Calculated properties

We ran PBE0@PBE on a sheet of In2SeS (+2% uniaxial strain in its plane, at right angles to a shortest lattice vector) and found that its calculated minimum vertical band gap is 3.201 eV.
We ran HSE06@PBE on MgSnO₃ (space group P4mm, No. 99) and found that its calculated minimum vertical band gap is 2.848 eV.
When NaBiSSe (space group R3m, No. 160) is calculated with HSE06@PBE, the calculated minimum vertical band gap is 2.053 eV.
We ran DFT (r2SCAN) on Al₂PSb (space group R3m, No. 160) (ε_biax = +0.8% in the (0001) plane) and found that its calculated minimum vertical band gap is 0.804 eV.
When Rb₂PbO₃ (space group Cmc2₁, No. 36) (at the lattice parameters of Cs₂PbO₃) is calculated with HSE06@PBE, the calculated minimum vertical band gap is 2.402 eV.
We ran PBE0 on TlInTi₂S₆ (space group Pmm2, No. 25) (remark: doubtful: the step to a band edge, which was taken from another method's bands, may not hold here) and found that its calculated minimum vertical band gap is 1.900 eV.
We ran hybrid DFT (HSE06) on SnSi₇ (space group P4̄3m, No. 215) and found that its calculated minimum vertical band gap is 0.873 eV.
When RbYOSe (space group Pmm2, No. 25) (at the lattice parameters of RbYOS) is calculated with HSE06@PBE, the calculated minimum vertical band gap is 1.801 eV.
When In2GaAlO6 (space group P-6m2) (+0.8% uniaxial strain along [0001]) is calculated with HSE06@PBE, the calculated minimum vertical band gap is 3.420 eV.
We ran PBE+D3(BJ) on InTaCl₈ (space group P2, No. 3) (biaxially strained by +1.5% in the (010) plane, cell otherwise fixed) and found that its calculated minimum vertical band gap is 2.688 eV.
When Pb₂InNbO₆ (space group Amm2, No. 38) (ε_biax = -1% in the (100) plane) is calculated with DFT (LDA), the calculated minimum vertical band gap is 2.734 eV.
When InAl₅As₆ (space group P3m1, No. 156) is calculated with DFT-PBEsol, the calculated minimum vertical band gap is 1.032 eV.